Calculated properties

Sr₅Al₅Sn (space group #187), neutral strontium-site vacancy (16-fold site), 44-atom supercell
functional: GGA-PBEsol
density of states within about 0.4 eV of the Fermi level: 0.492 states/eV per atom

Hf₂AuN (space group #194), indium atom occupying a gold lattice site, 1/8 substitution
functional: HSEsol
density of states within about 0.4 eV of the Fermi level: 0.291 states/eV per atom

RuAuZn₂ (space group #123), neutral gold-site vacancy, 32-atom supercell
functional: HSE12s
density of states within about 0.4 eV of the Fermi level: 0.308 states/eV per atom

Pd15AuIn4 (space group P4/mmm), neutral In vacancy (site 1 of 2), 40-atom cell
functional: r2SCAN meta-GGA
density of states within about 0.4 eV of the Fermi level: 0.842 states/eV per atom

NpH3 (space group P-3m1), neutral N interstitial, 48-atom cell
functional: PBEsol+D3(BJ)-ATM
density of states within about 0.4 eV of the Fermi level: 1.076 states/eV per atom
net spin moment of the cell: 0.002 μB
largest spin moment on one atom: 2.732 μB

Zr6InAl (space group Pm-3), neutral In vacancy, 32-atom cell
functional: PBEsol+D3(BJ)
density of states within about 0.4 eV of the Fermi level: 1.091 states/eV per atom

Ca₃Ag₂Zn₇ (space group #12)
functional: r2SCAN meta-GGA
density of states within about 0.4 eV of the Fermi level: 0.426 states/eV per atom

Zr₆NO (space group #148)
functional: r2SCAN meta-GGA
density of states within about 0.4 eV of the Fermi level: 0.636 states/eV per atom

LaY₃Te₄ (space group #65)
functional: r2SCAN meta-GGA
density of states within about 0.4 eV of the Fermi level: 0.612 states/eV per atom

Sr₂IrCoSi₂ (space group #115), neutral iridium on the silicon site, 24-atom supercell
functional: TASK
density of states within about 0.4 eV of the Fermi level: 0.568 states/eV per atom

Au4In2SnSb (space group I4/mmm)
functional: HSE12
density of states within about 0.4 eV of the Fermi level: 0.337 states/eV per atom

HfCo4Al3 (space group P4/mmm), neutral Al vacancy (site 3 of 3), 32-atom cell
functional: GGA-PBEsol
density of states within about 0.4 eV of the Fermi level: 0.568 states/eV per atom
net spin moment of the cell: 0.000 μB
largest spin moment on one atom: 0.000 μB

TaW₄S₈Se₂ (space group #8)
functional: HISS
density of states within about 0.4 eV of the Fermi level: 0.160 states/eV per atom

Zr₂O (space group #164)
functional: GGA-PBEsol
density of states within about 0.4 eV of the Fermi level: 0.394 states/eV per atom

RuCo₄Ni₂ (space group #107), neutral ruthenium-site vacancy, 35-atom supercell
functional: GGA-PBEsol
density of states within about 0.4 eV of the Fermi level: 1.342 states/eV per atom
spin polarisation near the Fermi level: -42.44 %
net spin moment of the cell: 37.16 μB
largest spin moment on one atom: 1.725 μB

TaMoCo₅Pt (space group #1)
functional: r2SCAN meta-GGA
density of states within about 0.4 eV of the Fermi level: 0.630 states/eV per atom
spin polarisation near the Fermi level: -11.61 %
largest spin moment on one atom: 1.170 μB

TaW₂S₄Se₂ (space group #8), neutral sulfur-site vacancy (site 2 of 4), 27-atom supercell
functional: BEEF-vdW
density of states within about 0.4 eV of the Fermi level: 0.350 states/eV per atom

Rh₂PdZn₃ (space group #123), neutral zinc-site vacancy (8-fold site), 24-atom supercell
functional: HSE06 hybrid DFT
density of states within about 0.4 eV of the Fermi level: 0.361 states/eV per atom

Rh₅AuIn₄ (space group #123)
functional: GGA-PBEsol
density of states within about 0.4 eV of the Fermi level: 0.558 states/eV per atom

Ba2GaSn6 (space group Fm-3m), Al substituting for Ga, 1 in 4
functional: optB88-vdW
density of states within about 0.4 eV of the Fermi level: 0.530 states/eV per atom

Rh₃IrGe₄ (space group #6), neutral carbon in an interstitial position, 32-atom supercell
functional: GGA-PBEsol
density of states within about 0.4 eV of the Fermi level: 0.291 states/eV per atom

WSi₂O₆ (space group #15), iron atom occupying a tungsten lattice site, 1/4 substitution
functional: GGA-PBEsol
density of states within about 0.4 eV of the Fermi level: 0.202 states/eV per atom
spin polarisation near the Fermi level: -51.73 %
net spin moment of the cell: 4.014 μB
largest spin moment on one atom: 3.626 μB

YMn₂Si₂ (space group #139), molybdenum atom occupying a manganese lattice site, 1/10 substitution
functional: rev-vdW-DF2
density of states within about 0.4 eV of the Fermi level: 0.614 states/eV per atom
spin polarisation near the Fermi level: -0.63 %
net spin moment of the cell: 15.02 μB
largest spin moment on one atom: 1.783 μB

RuPb2 (space group I4/mcm)
functional: HISS
density of states within about 0.4 eV of the Fermi level: 0.475 states/eV per atom
shear modulus (Hill average): 45.77 GPa
Young's modulus (Hill average): 120.4 GPa
elastic constant C11: 191.3 GPa
elastic constant C12: 81.81 GPa
elastic constant C13: 65.74 GPa

MnAu₅In (space group #123), neutral indium-site vacancy, 28-atom supercell
functional: HSE06 hybrid DFT
density of states within about 0.4 eV of the Fermi level: 0.293 states/eV per atom
net spin moment of the cell: 19.08 μB
largest spin moment on one atom: 4.610 μB

IrNi₂Ge₂Si (space group #99)
functional: DFT-LDA
density of states within about 0.4 eV of the Fermi level: 0.532 states/eV per atom

La₂Au₃ZnGa₄ (space group #115), neutral lanthanum on the gold site (4-fold site), 30-atom supercell
functional: HSE06 hybrid DFT
density of states within about 0.4 eV of the Fermi level: 0.358 states/eV per atom

Sr₂PtNi₃Ge₄ (space group #115)
functional: r2SCAN+SOC
density of states within about 0.4 eV of the Fermi level: 0.551 states/eV per atom

W₂RuAl₅ (space group #123), lead atom occupying an aluminum lattice site (next to 8 Al and 4 W), 1/20 substitution
functional: GGA-PBEsol
density of states within about 0.4 eV of the Fermi level: 0.646 states/eV per atom

Nb₂Pd₉Sb (space group #123), neutral palladium-site vacancy (site 2 of 4), 24-atom supercell
functional: r2SCAN+rVV10+SOC
density of states within about 0.4 eV of the Fermi level: 0.665 states/eV per atom

Ti₆IrPd (space group #200), neutral palladium-site vacancy, 32-atom supercell
functional: HSE06 hybrid DFT
density of states within about 0.4 eV of the Fermi level: 0.949 states/eV per atom

LaTi₂AlO₆ (space group #26), neutral aluminum-site vacancy, 40-atom supercell
functional: HSE06 hybrid DFT
density of states within about 0.4 eV of the Fermi level: 0.208 states/eV per atom